DFT results

The reaction SiH3CH3(g) → SiH3* + CH3* (dissociative adsorption) at two bonded surface atoms (bare Si and bare Si) on otherwise H-saturated Si(110) (1.25 nm² surface cell) was studied in HSE06-D3(BJ)//r2SCAN+rVV10 with a CCSD(T) cluster correction (remark: not checked against measurements), where its adsorption energy before reaction (negative if bound) equals -0.48 eV and its reaction energy (from the separated reactants to the product) equals -2.38 eV.

Within ωB97M-V//r2SCAN+rVV10, the reaction O-H* + PO(OMe)3 → O-PO(OMe)2* + MeOH (first ligand exchange) on α-cristobalite SiO₂(101) terminated by 4.9 non-geminal single silanol groups per nm² (1.63 nm² surface cell) (remark: not checked against measurements) is found to have an adsorption energy before reaction (negative if bound) of -1.19 eV, a reaction energy (from the separated reactants to the separated products) of -0.66 eV, a reaction energy (from the separated reactants to the separated products, at the best site found) of -0.74 eV, a reaction energy (from the separated reactants to the adsorbed products, before desorption) of -1.12 eV and a desorption energy of the gaseous product of 0.46 eV.